Computed values

1. RaIn2P2 (P6_3/mmc): G0W0@r2SCAN hole Fermi-surface complexity factor from one-shot GW 2.0, minimum directional hole effective mass (G₀W₀) 0.06 m_0, G0W0 hole effective mass along the heaviest direction 0.46 m_0, assured G₀W₀ valence-band complexity factor 2.0, assured DOS mass md* for holes from G₀W₀ 0.21 m_0
2. Ba2MgO3 (C2/c): G0W0@r2SCAN hole Fermi-surface complexity factor from one-shot GW 1.5, minimum directional hole effective mass (G₀W₀) 2.23 m_0, G0W0 hole effective mass along the heaviest direction 7.51 m_0, assured G₀W₀ valence-band complexity factor 1.4, assured DOS mass md* for holes from G₀W₀ 3.37 m_0
3. CaAl2P2 (P6_3/mmc): G0W0@r2SCAN hole Fermi-surface complexity factor from one-shot GW 1.8, minimum directional hole effective mass (G₀W₀) 0.13 m_0, G0W0 hole effective mass along the heaviest direction 0.85 m_0, assured G₀W₀ valence-band complexity factor 1.8, assured DOS mass md* for holes from G₀W₀ 0.44 m_0
4. GaAs: G0W0@r2SCAN hole Fermi-surface complexity factor from one-shot GW 2.0, minimum directional hole effective mass (G₀W₀) 0.39 m_0, G0W0 hole effective mass along the heaviest direction 0.39 m_0, assured G₀W₀ valence-band complexity factor 2.0, assured DOS mass md* for holes from G₀W₀ 0.61 m_0
5. rhombohedral LaAlO3: G0W0@r2SCAN hole Fermi-surface complexity factor from one-shot GW 7.1, minimum directional hole effective mass (G₀W₀) 1.54 m_0, G0W0 hole effective mass along the heaviest direction 1.74 m_0, assured G₀W₀ valence-band complexity factor 3.5, assured DOS mass md* for holes from G₀W₀ 5.04 m_0